First-principles data

Formula, Space group, System, measured, Method, Remark, Result
wurtzite InAs, P63mc, -, "InAs (cubic, F-43m): bulk modulus 58 GPa", MACE-MPA-0 (machine-learned potential), -, B_0 53 GPa
HfO8Si2Ta, #12, -1.5% isotropic strain within the (100) plane, -, PBE+D3(BJ), -, V/N 12 Å^3/atom
Cd4Te5Zn, #44, -2% isotropic strain within the (001) plane, "Cd0.8Zn0.2Te (alloy, F-43m): optical gap 1.57 eV (300 K, transmission cut-on energy, optical transmission)", HSE06@PBE, -, calculated smallest direct gap 1.419 eV
OsGe, P213, on the lattice of OsSi, -, DFT (PBEsol), without LO-TO splitting, highest-frequency Γ mode without LO–TO splitting 338 cm-1
FeCo3Ni, Cm, -, -, DFT (PBEsol), -, net magnetic moment μ 1.6 Bohr magnetons per atom
AsIn2P, #115, -, -, PBE+D4, -, V/N 27 Å^3/atom
BrClN2Ti2, #25, -, -, PBE+D3(BJ), doubtful, ε_∞ (isotropic average) 10.75; orientationally averaged refractive index in the long-wavelength limit 3.278
Cs2O12SrV4, #123, pressure: 3 GPa, -, GLLB-SC, -, calculated smallest direct gap 4.379 eV
HfO8Ti3, #12, -, -, GFN1-xTB (tight binding), doubtful, CBM effective mass 1.30 m_0
AlCl4Cu, #65, pressure: 6 GPa, -, DFT (PBEsol), doubtful, a 7.645 Å
SnSi7, P-4m2, -, -, GFN1-xTB (tight binding), doubtful: the gap is so narrow that the bands may be crossed or inverted, calculated smallest direct gap 0.420 eV
demicheleite-(Cl) (BiSCl), Pnma, -1.5% uniaxial strain along [010], -, r2SCAN+rVV10, -, CBM effective mass 0.69 m_0
Pb2SSe, #38, -, -, DFT (PBE), -, direction-averaged hole mass m_h (harmonic mean) 0.237 m_0
SiSn, #186, -, -, r2SCAN+rVV10, -, V/N 27 Å^3/atom
O13Pb4Sb2Zr2, #44, "uniaxial strain ∥ [100]: -3.6%, transverse dimensions constant", -, PET-OMat-S (machine-learned potential), -, strain-induced change in total energy 14.42 meV atom⁻¹; applied uniaxial stress (σ > 0 for tension) -9.031 GPa
N3Sc2Y, #164, -, -, PET-OMAD-S (machine-learned potential), -, Hill shear modulus 146.3 GPa; Young's modulus (Voigt–Reuss–Hill average) 348.1 GPa; elastic stiffness c11 379.1 GPa; elastic stiffness c12 94.48 GPa; elastic stiffness c13 87.12 GPa; elastic stiffness c33 388.6 GPa